{"formula": "ordered Sc0.25In0.5Al0.25N", "sg": "R-3m, no. 166", "case": "2 GPa", "xc": "BLYP", "calculated band-gap energy [eV]": 1.75}
{"formula": "Mg4SeTe3", "sg": "I-42m", "case": "+0.8% biaxial strain in the (001) plane", "xc": "DD-RSH-CAM+SOC", "calculated minimum direct band gap [eV]": 3.392}
{"formula": "P4Se3", "sg": "R-3m, no. 166", "xc": "r2SCAN+rVV10", "N(E) within ~0.2 eV of EF [states/eV per atom]": 0.095}
{"formula": "Ti2CSi", "sg": "Imm2, no. 44", "xc": "PBEsol", "lowest zone-center optical phonon frequency (negative if imaginary) [cm-1]": 213.5}
{"formula": "ordered In0.5Al0.5P0.5As0.5", "sg": "P3m1, no. 156", "case": "-4.5% [1-100] uniaxial strain", "xc": "PBEsol on HSE06 bands with spin–orbit coupling", "direction-averaged μe at 300 K [cm²/(V s)]": 266.6, "μn (⊥ stress, avg., 300 K) [cm²/(V s)]": 341.2, "hole mobility μh at 300 K (averaged over directions) [cm²/(V s)]": 305.1, "hole mobility along the stress direction at 300 K [cm²/(V s)]": 623.3, "mean hole mobility transverse to the applied stress at 300 K [cm²/(V s)]": 146.0}
{"formula": "Ge3C", "sg": "P-3m1, no. 164", "xc": "r²SCAN", "N(E) within ~0.2 eV of EF [states/eV per atom]": 0.140, "polycrystalline shear modulus in the Voigt-Reuss-Hill approximation [GPa]": 57.62, "Young's modulus (Voigt–Reuss–Hill average) [GPa]": 144.1, "C11 [GPa]": 155.6, "C12 [GPa]": 65.99, "C13 [GPa]": 44.78}
{"formula": "Ag2WS4", "sg": "I-42m, no. 121", "case": "constrained to the Ag2WSe4 lattice", "xc": "DD-r2SCANH", "calculated band-gap energy [eV]": 2.65}
{"formula": "hexagonal BaBr2", "case": "-1.5% [1-100] uniaxial strain", "xc": "PBE0", "calculated band-gap energy [eV]": 5.70}
{"formula": "ordered W0.5Mo0.5SiC2", "sg": "P3m1, no. 156", "case": "-1% [0001] uniaxial strain", "xc": "PBEsol+DMFT", "largest long-lived d-shell local moment in the paramagnetic state [Bohr magnetons]": 0.161, "largest instantaneous d-shell magnetic moment [Bohr magnetons]": 1.728, "QP mass enhancement": 1.080}
{"formula": "ZrAuAl", "sg": "P-6m2", "xc": "GAM", "lowest zone-center optical phonon frequency (negative if imaginary) [cm-1]": 95.74}
{"formula": "MgZn5S4Se2", "sg": "P3m1, no. 156", "xc": "PET-OMat-S (machine-learned potential)", "bulk modulus [GPa]": 61}
{"formula": "IrRh2Pt", "sg": "I-4m2, no. 119", "xc": "LDA", "N(E) within ~0.2 eV of EF [states/eV per atom]": 1.335, "mean Fermi velocity ⟨vF⟩ [10⁵ m/s]": 4.127}
{"formula": "HfNbTi2N4", "sg": "I4/mmm, no. 139", "xc": "PET-OMAD-S (machine-learned potential)", "volume [Å3/atom]": 10.2}
{"formula": "Cd2GeO4", "sg": "I-42m, no. 121", "xc": "AM05", "hole effective mass (harmonic mean over directions) [m_0]": 2.148, "polycrystalline shear modulus in the Voigt-Reuss-Hill approximation [GPa]": 14.18, "Young's modulus (Voigt–Reuss–Hill average) [GPa]": 39.38, "C11 [GPa]": 98.94, "C12 [GPa]": 68.54}
{"formula": "CrIrTe", "sg": "Cmcm", "case": "+1.2% shear strain between [010] and [001]", "xc": "PBEsol+DMFT", "largest long-lived d-shell local moment in the paramagnetic state [Bohr magnetons]": 0.228, "largest instantaneous d-shell magnetic moment [Bohr magnetons]": 2.005, "QP mass enhancement": 1.244}
{"formula": "ZrMo3Ge2", "sg": "I4mm, no. 107", "xc": "PET-MAD-S 1.6 (machine-learned potential)", "remark": "doubtful: it relaxed to a cell whose proportions differ from the given one's by over 8%", "C11 [GPa]": 182.3, "C12 [GPa]": 212.1, "C13 [GPa]": 140.3, "C33 [GPa]": 290.8, "C44 [GPa]": 55.10}
{"formula": "BaAgSeF", "sg": "P4/nmm", "case": "+1% uniaxial strain along [100]", "xc": "PET-OMAD-S+D3(BJ) (machine-learned potential)", "strain-induced change in total energy [meV per atom]": 0.447, "σ (uniaxial, tension positive) [GPa]": 0.697}
{"formula": "NaSr2CsCl6", "sg": "R3", "xc": "BLYP", "ΔHf [eV atom⁻¹]": -2.53}
{"formula": "NaIO3", "sg": "P63, no. 173", "xc": "PBEsol", "remark": "without LO-TO splitting", "highest-frequency Γ mode without LO–TO splitting [cm-1]": 793}
{"formula": "In4Al3P6As", "sg": "R3m, no. 160", "xc": "HSE06", "conduction-band effective mass [m_0]": 0.38}
{"formula": "InAl2P2N", "sg": "I-4m2, no. 119", "xc": "PBEsol", "calculated band-gap energy [eV]": 0.32}
{"formula": "WMoRu2", "sg": "P4/mmm", "xc": "r²SCAN", "C13 [GPa]": 262.1, "C33 [GPa]": 422.8, "C44 [GPa]": 151.4, "Poisson's ratio (Hill)": 0.328, "longitudinal sound velocity vl (polycrystalline) [km/s]": 5.896, "polycrystalline transverse sound velocity [km/s]": 2.984}
{"formula": "RhCu2", "sg": "Fd-3m, no. 227", "xc": "optPBE-vdW", "calculated band-gap energy [eV]": 0.00}
{"formula": "KMnF2Cl2", "sg": "P4/mmm", "xc": "PBEsol+DMFT", "largest long-lived d-shell local moment in the paramagnetic state [Bohr magnetons]": 4.064, "largest instantaneous d-shell magnetic moment [Bohr magnetons]": 4.145}